NbN in Fm3̄m, under a constant hydrostatic pressure of 8 GPa, in tension along [111], other stresses relaxed, stress and strain counted from the hydrostatic state by DFT-r2SCAN (remark: in r2SCAN the structure is unstable, or nearly so, even before it's strained) → distance between the Nb-N neighbours that the load stretches most (at 22.5% tensile strain) 2.269 Å, distance between the Nb-N neighbours that the load stretches most (at 25% tensile strain) 2.286 Å, distance between the Nb-N neighbours that the load stretches most (at 27.5% tensile strain) 2.304 Å, distance between the Nb-N neighbours that the load stretches most (at 30% tensile strain) 2.321 Å, distance between the Nb-N neighbours that the load stretches most (at 32.5% tensile strain) 2.340 Å, distance between the Nb-N neighbours that the load stretches most (at 35% tensile strain) 2.360 Å